At the HSE06-D3(BJ)//r2SCAN+rVV10 level, the etch step (*Ge)SiF3 → *GeF + SiF2(g) (SiF2 leaving; once the site has reacted with 2 F2; Ge in place of two of the site's Si neighbours) on Si(100)-(2×1), with one F on each dimer atom (1.18 nm² cell) (remark: r2SCAN+rVV10 missed its lab check on barriers; other bonds change too; the products lie above the transition state; the saddle covers only part of the step) shows a forward activation energy of 3.18 eV and an overall energy barrier, desorption included (largest energy rise from any state to any later state) of 3.39 eV. At the HSE06-D3(BJ)//r2SCAN+rVV10 level, the reaction O-Sn(NMe2)3* + NH3 → O-Sn(NH2)(NMe2)2* + HNMe2 (co-reactant's ligand exchange; following O-H* + Sn(NMe2)4 → O-Sn(NMe2)3* + HNMe2; the grafted Sn is bonded to one O of the surface) on low-cristobalite SiO2(101) with 4.9 single silanol groups per square nanometre (1.63 nm² supercell) (remark: r2SCAN+rVV10 missed its lab check on barriers) shows an activation energy from the adsorbed state of 0.53 eV, a relative energy of the transition state (zero = separated reactants) of -0.20 eV, a reverse barrier from the adsorbed products of 0.54 eV and an overall activation energy, largest rise from any state to a later one, with desorption included of 0.75 eV.